First-principles data

Within r2SCAN+rVV10, ScMnFe2Co2 (Imm2) is found to have a near-Fermi-level density of states (DOS, window half-width ≈ 0.4 eV) of 0.434 states/eV per atom, a spin polarisation of the electronic states near the Fermi level of -42.50 %, a largest on-site spin moment of 3.788 Bohr magnetons and an enthalpy of mixing ΔH_mix from the F-43m end members ScMnFe4 and ScMnCo4 of -90.09 meV/atom.
Within M06-SX, rock-salt SnP (remark: doubtful) is found to have a near-Fermi-level density of states (DOS, window half-width ≈ 0.4 eV) of 0.238 states/eV per atom.
Ca2FeCo3Si2P2 (C2) was studied in r²SCAN, where its near-Fermi-level density of states (DOS, window half-width ≈ 0.4 eV) equals 0.461 states/eV per atom, its maximum zone-centre vibrational frequency of the computational cell equals 413.2 1/cm and its enthalpy of mixing ΔH_mix from the I4mm end members CaCo2SiP and CaFe2SiP equals -16.06 meV/atom.
GeSi5C5Sn (P3m1) (at p = 5 GPa) was studied in rMS-RPBEl, where its near-Fermi-level density of states (DOS, window half-width ≈ 0.4 eV) equals 0.113 states/eV per atom.
GaZr3N (Cmcm) was studied in vdW-DF-cx, where its near-Fermi-level density of states (DOS, window half-width ≈ 0.4 eV) equals 0.610 states/eV per atom.
Within PBEsol, Cu4Zr6TiSc (I4mm) (biaxially strained by +1.2% in the (001) plane) is found to have a near-Fermi-level density of states (DOS, window half-width ≈ 0.4 eV) of 0.758 states/eV per atom, an elastic strain energy of 2.111 meV/atom and a direction-averaged in-plane stress σip (positive for tension) of 1.563 GPa.
Within optB86b-vdW, Ag2Au4In (Cm) is found to have a near-Fermi-level density of states (DOS, window half-width ≈ 0.4 eV) of 0.283 states/eV per atom.
Os2LuSi2 (I4/mmm) was studied in LDA+U+SOC, where its near-Fermi-level density of states (DOS, window half-width ≈ 0.4 eV) equals 0.572 states/eV per atom.
FeCaO2 (C2/m) was studied in r²SCAN, where its near-Fermi-level density of states (DOS, window half-width ≈ 0.4 eV) equals 0.310 states/eV per atom, its spin polarisation of the electronic states near the Fermi level equals -67.46 %, its maximum zone-centre vibrational frequency of the computational cell equals 569.6 1/cm and its largest on-site spin moment equals 3.277 Bohr magnetons.
Within LDA, NbSn3S2Se6 (P3m1) (remark: doubtful: it relaxed to a cell whose proportions differ from the given one's by over 8%) is found to have a near-Fermi-level density of states (DOS, window half-width ≈ 0.4 eV) of 0.446 states/eV per atom.
SnPb3 (Pm-3m) was studied in LDA, where its near-Fermi-level density of states (DOS, window half-width ≈ 0.4 eV) equals 0.474 states/eV per atom, its polycrystalline shear modulus in the Voigt-Reuss-Hill approximation equals 12.91 GPa, its polycrystalline Young's modulus (Hill) equals 35.89 GPa, its Poisson's ratio (Voigt–Reuss–Hill average) equals 0.390 and its speed of sound (longitudinal, polycrystalline) equals 2.564 km/s.
VWC2 (P31m) was studied in rev-vdW-DF2, where its near-Fermi-level density of states (DOS, window half-width ≈ 0.4 eV) equals 0.384 states/eV per atom.
Within PBEsol, Tl6Si5 (R-3c) is found to have a near-Fermi-level density of states (DOS, window half-width ≈ 0.4 eV) of 0.301 states/eV per atom, a polycrystalline shear modulus in the Voigt-Reuss-Hill approximation of 19.21 GPa, a polycrystalline Young's modulus (Hill) of 50.93 GPa, an elastic stiffness coefficient c11 of 70.97 GPa, an elastic stiffness coefficient c12 of 35.30 GPa and an elastic stiffness coefficient c13 of 36.08 GPa.
GaFe3Si2 (P6/mmm) (+1.6% biaxial strain in (0001), no Poisson relaxation) was studied in HSE03, where its near-Fermi-level density of states (DOS, window half-width ≈ 0.4 eV) equals 0.319 states/eV per atom, its largest on-site spin moment equals 2.688 Bohr magnetons, its elastic strain energy equals 7.000 meV/atom and its direction-averaged in-plane stress σip (positive for tension) equals 4.604 GPa.
La6Sb2BiAs3 (C2) was studied in v2-sregTM, where its near-Fermi-level density of states (DOS, window half-width ≈ 0.4 eV) equals 0.168 states/eV per atom.
Within r²SCAN, Cu2CoPt6W3 (Cmmm) is found to have a near-Fermi-level density of states (DOS, window half-width ≈ 0.4 eV) of 0.508 states/eV per atom, a spin polarisation of the electronic states near the Fermi level of -11.47 %, a maximum zone-centre vibrational frequency of the computational cell of 231.3 1/cm, a largest on-site spin moment of 2.135 Bohr magnetons and an enthalpy of mixing ΔH_mix from the P4/mmm end members WPt2Cu and WPt2Co of -2.802 meV/atom.
Within SCAN, Ir2VNbO8 (Immm) is found to have a near-Fermi-level density of states (DOS, window half-width ≈ 0.4 eV) of 0.306 states/eV per atom, a spin polarisation of the electronic states near the Fermi level of 18.72 % and a largest on-site spin moment of 1.206 Bohr magnetons.
Zr2TaC3 (P4/nmm) was studied in LDA, where its near-Fermi-level density of states (DOS, window half-width ≈ 0.4 eV) equals 0.242 states/eV per atom.
Al5N4P (Imm2) was studied in rMS-RPBEl, where its near-Fermi-level density of states (DOS, window half-width ≈ 0.4 eV) equals 0.046 states/eV per atom.
NiPTe (P3m1) was studied in LDA, where its near-Fermi-level density of states (DOS, window half-width ≈ 0.4 eV) equals 0.495 states/eV per atom.
ordered CdSe0.8Te0.2 (I4/m) was studied in MN15-L, where its near-Fermi-level density of states (DOS, window half-width ≈ 0.4 eV) equals 0.232 states/eV per atom.
Within PBEsol+SOC, Ni3CoTa2 (R-3m) is found to have a near-Fermi-level density of states (DOS, window half-width ≈ 0.4 eV) of 1.214 states/eV per atom.
Within PBEsol, ordered Mo0.5W2.5Co (P-4m2) is found to have a near-Fermi-level density of states (DOS, window half-width ≈ 0.4 eV) of 1.113 states/eV per atom, a spin polarisation of the electronic states near the Fermi level of -11.88 %, a polycrystalline shear modulus in the Voigt-Reuss-Hill approximation of 139.0 GPa, a polycrystalline Young's modulus (Hill) of 360.5 GPa, a maximum zone-centre vibrational frequency of the computational cell of 308.7 1/cm and a largest on-site spin moment of 0.859 Bohr magnetons.
Rh3NiMg8 (C2/m) was studied in r²SCAN, where its near-Fermi-level density of states (DOS, window half-width ≈ 0.4 eV) equals 0.320 states/eV per atom, its maximum zone-centre vibrational frequency of the computational cell equals 327.6 1/cm and its enthalpy of mixing ΔH_mix from the I4/mmm end members Mg2Rh and Mg2Ni equals -4.689 meV/atom.
Within HSE06, Nb2TaN3 (P31m) is found to have a near-Fermi-level density of states (DOS, window half-width ≈ 0.4 eV) of 0.210 states/eV per atom.
Within r2SCAN+rVV10, Ta2WSnTe8 (P3m1) is found to have a near-Fermi-level density of states (DOS, window half-width ≈ 0.4 eV) of 0.531 states/eV per atom.
AuAgTi6 (Pm-3) was studied in r2SCAN-L, where its near-Fermi-level density of states (DOS, window half-width ≈ 0.4 eV) equals 1.193 states/eV per atom and its enthalpy of mixing ΔH_mix from the Pm-3n end members Ti3Au and Ti3Ag equals 1.576 meV/atom.
L10 PdMn (uniaxial strain ε = -2.25% along [110]) was studied in LDA (VWN), where its near-Fermi-level density of states (DOS, window half-width ≈ 0.4 eV) equals 0.629 states/eV per atom and its largest on-site spin moment equals 3.789 Bohr magnetons. When unstrained PdMn (CuAuI type, P4/mmm) is measured, the ordered moment is 4.4 μB (for Mn, 298 K, neutron diffraction).
CaMg2Zn3 (P4/mmm) was studied in PBEsol, where its near-Fermi-level density of states (DOS, window half-width ≈ 0.4 eV) equals 0.386 states/eV per atom.
Pt3SnZrSe10 (P3m1) (at p = 6 GPa) was studied in rVV10, where its near-Fermi-level density of states (DOS, window half-width ≈ 0.4 eV) equals 0.224 states/eV per atom.
Within r2SCAN+D3(BJ), Mo2HfWS8 (P-6m2) is found to have a near-Fermi-level density of states (DOS, window half-width ≈ 0.4 eV) of 0.104 states/eV per atom.
D022 Al3V was studied in HSE06, where its near-Fermi-level density of states (DOS, window half-width ≈ 0.4 eV) equals 0.179 states/eV per atom.